First-principles data

Q: What does r²SCAN give for LaCuF6 in R-3?
A: The formation energy is -3.0 eV per atom.

Q: What does GGA-PBEsol give for Au8Ag3 in C2/m (biaxial ε_∥ = -3%, (001) plane)?
A: The volume is 17 Å³ per atom.

Experiment gives UPTe (UGeTe type, I4/mmm) an ordered moment of 1.4 μB (for U).
Q: What does PBEsol+U give for UPTe in P4/nmm?
A: The density of states within about 0.2 eV of the Fermi level is 0.330 states/eV per atom, the spin polarisation near the Fermi level is 19.19 % and the largest spin moment on one atom is 2.096 μB.

Q: What does DFT-LDA give for Mg2PbZnS4 in P3m1 (on the lattice of Mg2HgZnS4)?
A: The mean electron effective mass is 0.60 electron masses.

Q: What does PBEsol0 give for In7As4Sb3 in R3?
A: The theoretical smallest direct gap is 1.029 eV.

Q: What does GGA-PBEsol give for HfAl12 in Fm-3m?
A: The formation energy is 0.7 eV per atom.

Task: estimate the BEEF-vdW result for Mo2Se3Te in P-1 (P-1 order with 41% unlike pairs).
Answer: density of states within about 0.4 eV of the Fermi level 0.318 states/eV per atom

Q: What does r²SCAN give for Co4AuSn5 in P4/mmm?
A: The volume is 17 Å³ per atom.

Task: estimate the GGA-PBEsol result for Hf2Pt2Co2ZnGa in P-4m2.
Answer: lattice constant a 4.396 Å, lattice constant c 6.104 Å, density 14.08 g/cm³, mean distance to the nearest neighbour 2.673 Å, shortest distance from Hf to its first shell of neighbours 2.670 Å and longest distance from Hf to its first shell of neighbours 2.682 Å

Q: What does GGA-PBEsol give for SiBi3O7 in C2221?
A: The volume is 13 Å³ per atom.

Q: What does r2SCAN+rVV10 give for C20H24N4O10 in P-1 (remark: doubtful)?
A: The mean electron effective mass is 5.14 electron masses.

Q: What does v2-sregTM give for Sc2NiAlO6 in R3?
A: The density of states within about 0.2 eV of the Fermi level is 0.412 states/eV per atom, the spin polarisation near the Fermi level is 100 % and the largest spin moment on one atom is 0.897 μB.